Computed values

- HfSn2PtS8 in C2/m: r2SCAN hole mass (harmonic mean over directions) 0.968 m_e